DFT results

Ba3Sb4O (P21/c), (011) surface, ending in Sb over Sb and, on the other side, ending in Sb over Sb and Sb; r2SCAN+rVV10; avg. surface energy γs: 0.57 J m-2; isotropic part of the mean tensile surface stress: 0.4 N/m